{"compound": "h-BN strained by (+2, 0)% with C substituting for B at (-1,0) and (0,0) and for N at (-1,-1) and (1,1)", "method": "r²SCAN Berry phase and orbital centroids", "Stark dipole moment [D]": 17.4}